Calculations on one H2 molecule in InGaZnO4 with an amorphous structure (at the bottleneck of one simulation cell, centered 1.51 Å from the nearest atom of the unperturbed glass, shortest guest–host contact H···O 1.86 Å) with transition-state theory on r2SCAN+rVV10 (remark: not checked against measurements; a learned potential made the glass; bonds of the glass change; for the intact gas, which may also react with the glass; the gas reacts beyond the saddle; uncertain by an order of magnitude or more; a real film may be far more permeable) yield a log10 P at 25 °C for that cell (dilute-gas permeability P in mol/(m·s·Pa)) of -45.1, a log10 P at 200 °C for that cell (dilute-gas permeability P in mol/(m·s·Pa)) of -33.5 and a log10 P at 400 °C for that cell (dilute-gas permeability P in mol/(m·s·Pa)) of -27.7. Calculations on the reaction Hf(NMe2)4 → C8H23HfN4* + H* (by C-H scission; Hf(NMe2)4 = tetrakis(dimethylamido)hafnium) at a full inhibitor layer of butanal (bound by butanal → C4H7O* + ½ H2; 4.0 per nm²) on bare W(110) (1.48 nm² cell, gas at 10 Pa) with transition-state theory on rev-vdW-DF2//r2SCAN+rVV10 (remark: not checked against measurements; a product has no bond to the surface, and might desorb; an unconfirmed saddle; assumes that the H is carried off; with estimated vibrations) yield a log10 of the net rate per site in s⁻¹ at 150 °C, ignoring competing reactions of -15.6, a log10 of the net rate per site in s⁻¹ at 250 °C, ignoring competing reactions of -13.9 and a log10 of the net rate per site in s⁻¹ at 350 °C, ignoring competing reactions of -12.7.